At the r²SCAN+rVV10 level, wurtzite AlN with Sc on 16.7% of the cation sites ((0001) film at 0% biaxial strain, one quasi-random Al40Sc8N48 cell) (remark: the same calculation in HSE06 missed its lab check) shows a calculated band gap (counting any defect levels) of 4.26 eV.
At the r2SCAN level, F diffusing interstitially in AlRh (#221) (highest-energy TS for 3D migration, F coordination: 3 Al + 2 Rh) shows a shortest F-Al distance of 1.77 Å, a shortest F-Rh distance of 2.06 Å, a distance of F from the nearest ideal Al site of 1.50 Å and a length of F's hop of 2.11 Å.
According to HSE06 on r²SCAN geometries, an O atom (bonded to 2 Ga and 1 Zn; 3.07 Å from the defect) at an O vacancy holding two H (charge +2; as one H on metal and a hydroxyl; the missing O was bonded to 1 Ga and 3 Zn; nearest metals Zn at 1.8 Å, Zn at 1.9 Å, Zn at 2.7 Å, Ga at 3.1 Å and In at 3.4 Å) in a-InGaZnO4 (remark: such values missed their lab check; a learned potential made the glass; the sign means little, as η is near 1) has a quadrupole coupling C_Q of ¹⁷O of 4.70 MHz.
At the rev-vdW-DF2 level, Mo(CO) on the (111) surface of molybdenum (remark: this method missed its lab check) shows a formation energy (against Mo(s), CH4(g), H2O(g) and H2(g)) of 1.19 eV.
At the r²SCAN+rVV10 level, germanium atom replacing selenium in a free-standing 2H-MoSe2 monolayer (remark: such values missed their lab check) shows a transition level above valence band (0/-1) of 0.83 eV, a transition level below conduction band (0/-1) of 0.75 eV, a transition level relative to the vacuum level (0/-1) of -4.75 eV, a transition level above valence band (-1/-2) of 1.94 eV, a transition level below conduction band (-1/-2) of -0.37 eV and a transition level relative to the vacuum level (-1/-2) of -3.64 eV.
According to PBE0-D3(BJ)//ωB97X-D3(BJ), the reactant complex of the gas-phase reaction HfCp2Cl2 + Si(OH)2(OSiH3)2 → Hf(OSi(OH)(OSiH3)2)Cp2Cl + HCl (singlet; second reactant: a molecular model of a geminal silanol; surface modeled: silica) (remark: not checked against measurements) has an enthalpy at 298 K relative to the separated reactants of -43.0 kJ/mol.
According to transition-state theory on r²SCAN+rVV10, the reaction HfCp(OMe)3 → C8H13HfO3* + H* (by C-H scission; HfCp(OMe)3 = (cyclopentadienyl)trimethoxohafnium) on bare Cu(111) (0.88 nm² cell, gas at 10 Pa) (remark: this method missed its lab check on sticking probabilities; crowded by its periodic images; with estimated vibrations) has a Arrhenius activation energy of the reaction from the adsorbed state (250 °C) of 1.11 eV, a log10 of the prefactor of the reaction from the adsorbed state in s⁻¹ (250 °C) of 12.3, a log10 of the rate constant of the reaction from the adsorbed state in s⁻¹ (250 °C) of 1.6, a log10 of the reverse rate constant in s⁻¹ (250 °C) of 2.5 and a log10 of the reaction probability per collision (250 °C) of -6.4.
At the B2GP-PLYP-D3(BJ)//ωB97X-D3(BJ) level, gaseous BHEt⁻ (singlet, anion of: ethylhydridoboron) (remark: a ground state's spin is unsure) shows an electronic energy of the triplet relative to the singlet of 0.21 eV.
At the r2SCAN level, MoSi2 (#139) (C11b phase, tensile loading in the [001] direction at a fixed hydrostatic pressure of −2 GPa, remaining stresses relaxed, stress and strain measured from the hydrostatically loaded crystal) shows a lowest phonon frequency (over a small supercell's wavevectors without the translations, negative if imaginary, at 5% tensile strain) of 4.60 THz and a lowest phonon frequency (over a small supercell's wavevectors without the translations, negative if imaginary, at 7.5% tensile strain) of 3.07 THz.
According to HISS, Fe on Al's site in α-Al2O3 (R-3c) (net spin 5 μB at charge 0 and 4 μB at charge -1) (remark: such barriers missed their lab check, and real ones can be far lower) has a classical capture barrier from the configuration-coordinate curves (hole capture at charge -1) of 2.46 eV and a Marcus capture barrier (hole capture at charge -1) of 2.29 eV.
According to transition-state theory on HSE06-D3(BJ)//r²SCAN+rVV10, the reaction MoF6 → MoF5* + F* at a full inhibitor layer of ethanol (bound by EtOH + OH* → C2H5O* + H2O; 3.4 per nm²) on OH-terminated amorphous SiO2 (4.1 OH nm⁻²) (A = 1.45 nm², P = 10 Pa) (remark: not checked against measurements; one patch of a glass that a learned potential made; the product can fall back, so it assumes a further step that takes 1 s; the slab has a lower form; with estimated vibrations) has a log10 of the net rate per site in s⁻¹, ignoring competing reactions (250 °C) of -13.5, a log10 of the net rate per site in s⁻¹, ignoring competing reactions (400 °C) of -13.5 and a log10 of the net rate per site in s⁻¹, ignoring competing reactions (550 °C) of -13.5.
According to PW6B95-D3(BJ)//ωB97X-D3(BJ), the precursor complex in the gas-phase ligand metathesis of ScCl3 with SiH2Cl2 giving ScHCl2 and SiHCl3 (singlet spin state) (remark: not checked against measurements) has an enthalpy at 298 K relative to the separated reactants of -66.8 kJ/mol.
According to HSE06, an O vacancy with added H near the interface of amorphous Al2O3 on amorphous In3GaZn2O8 (5.2 Å into the amorphous Al2O3 from interface 1) (remark: one site in one model; not checked against measurements) has a binding energy (positive if bound) relative to a free H atom (charge +1 before and after) of 3.88 eV.
At the r²SCAN-D4//ωB97X-D3(BJ) level, the splitting of AgCl(g) into atomic silver and atomic chlorine (remark: not checked against measurements) shows a bond dissociation energy at 0 K of 3.18 eV.
At the B2GP-PLYP-D3(BJ)//ωB97X-D3(BJ) level, the gas-phase dissociation MoCpH → MoCp + H (remark: not checked against measurements; a ground state's spin is unsure) shows a bond dissociation energy at 0 K of 3.18 eV.
At the r²SCAN (VASP) level, Bi_Si at the (111) CTB in Si (#227) (q = 0, with its own carrier (heavy-doping limit), referenced to the same site in the bulk) (remark: not checked against measurements) shows a site energy (1.2 Å from the fault's middle, in hexagonal stacking) of -0.055 eV, a site energy (2.0 Å from the fault's middle, in cubic stacking) of -0.056 eV, a site energy (4.3 Å from the fault's middle, in cubic stacking) of 0.026 eV, a site energy (5.1 Å from the fault's middle, in cubic stacking) of 0.006 eV and a site energy (7.5 Å from the fault's middle, in cubic stacking) of 0.004 eV.
At the r²SCAN-D4//ωB97X-D3(BJ) level, the gas-phase insertion reaction of SiH2 with WOCl4 giving WO(SiH2Cl)Cl3 (remark: the same calculation in ωB97M-V missed its lab check on transition metals' reaction enthalpies) shows a reaction enthalpy at 298 K of -257.5 kJ/mol.
At the optB88-vdW//r²SCAN+rVV10 level, an inhibitor layer of trimethoxy(propyl)silane (bound by Si(nPr)(OMe)3 + H* → SiC5H13O2* + CH4O) on TiN(111) covered by a complete O layer continuing the N sublattice, with H on one third of the O atoms (1.62 nm² surface unit cell) (remark: r2SCAN+rVV10 missed its lab check on layers' densities and losses) shows a reaction energy per added molecule (from 0 to 0.6 per nm²) of -0.93 eV, a reaction energy per added molecule (from 0.6 to 1.2 per nm²) of -1.14 eV, a reaction energy per added molecule (from 1.2 to 1.8 per nm²) of -0.93 eV and a reaction energy per added molecule (from 1.8 to 2.5 per nm²) of -0.24 eV.
At the r2SCAN level, Cu diffusing interstitially in ZrN (#225) (remark: not checked against measurements) shows a migration barrier (in all three dimensions) of 0.92 eV, a solution energy at the highest saddle (against bulk Cu) of 8.03 eV, an energy of the true interstitial above the lowest form, where it takes a host atom's site of 0.16 eV and a migration barrier as a true interstitial, never resting on a host atom's site of 0.76 eV.
According to HSE06-D3//r²SCAN+rVV10, AlMe3 adsorbed on bare bixbyite Y2O3(111) (molecular adsorption, coverage 0.52 nm⁻²) (remark: not checked against measurements; counts from the monomer, though the vapour can be largely dimers) has an adsorption energy (negative if bound) of -3.09 eV.
According to r²SCAN+rVV10, polar orthorhombic (Pca21) HfO2 ((001) film, ε_biax = +2%, homogeneous ferroelectric switching, layer-swapping path (polar to spacer, spacer to polar)) has a mean travel of the anions relative to the cations of 0.530 Å and an effective charge of an anion over its travel of -1.86 e.
At the r²SCAN+rVV10//rev-vdW-DF2 level, PH3 adsorbed on Al-terminated RuAl(100) (remark: the same calculation in rev-vdW-DF2 missed its lab check on binding energies) shows a harmonic free energy of adsorption at 10 Pa (200 °C) of 0.39 eV, a harmonic free energy of adsorption at 10 Pa (300 °C) of 0.65 eV and a harmonic free energy of adsorption at 10 Pa (400 °C) of 0.90 eV.
At the rev-vdW-DF2 level, the reaction CoCp(CO)2(g) + 2 AlH(CH3)2(g) → CoAl(s) + AlCp(g) + 1/2 C2H4(g) + 2 CO(g) + 3 CH4(g) (remark: this method missed its lab check, putting depositions too far uphill) shows an electronic reaction energy of -1.14 eV, a reaction free energy with each gas at 1 bar (200 °C) of -2.71 eV, a reaction free energy with each gas at 1 bar (300 °C) of -3.06 eV and a reaction free energy with each gas at 1 bar (400 °C) of -3.38 eV.
At the ωB97M-V//ωB97X-D3(BJ) level, SnF(OH)2 → SnF(OH) + OH (gas phase) (remark: not checked against measurements) shows a bond dissociation energy at 0 K of 1.64 eV.